Simulation summary

When In2N3Sc(010) (space group Immm) (9.3 Å thick) is calculated with r2SCAN+rVV10+SOC, the electron affinity χ is 3.24 eV. We ran DFT-LDA on a two-dimensional crystal of AsO3Sb and found that its ionization potential (IP) is 6.12 eV. When C15Hf2Nb16 (space group P1) (closely spaced impurity pair) is calculated with DFT (PBEsol), the DOS within ~0.4 eV of EF is 0.307 states/eV per atom. We ran HSE06 hybrid DFT on AgS2Sb(100) (space group Pnma) (12.3 Å thick) and found that its γ_surf is 0.33 J/m². We ran r2SCAN meta-GGA on substitutional Sb on the Ca site in CaSe3Sn2 (space group C2/m) (on 1 of 5 sublattice sites) and found that its calculated maximum gap around the Fermi energy is 0.424 eV and its calculated energy gap between occupied and unoccupied states is 0.000 eV. When a neutral Cu vacancy in AuCu2GeTe4 (space group I-42m) (32-atom supercell, elemental reference states) is calculated with DFT-LDA (remark: doubtful: it includes the strain energy of another functional's geometry), the formation enthalpy is 0.82 eV. We ran DFT (PBEsol) on Mn3Ni(0001) (space group P63/mmc) (3.9 Å thick) and found that its DOS within ~0.2 eV of EF is 1.669 states/eV per atom. We ran rVV10 on GeNi5S2 (space group I4/mmm) and found that its C33 is 72.74 GPa, its C44 is 22.54 GPa and its Poisson's ratio νH in the Hill approximation is 0.271.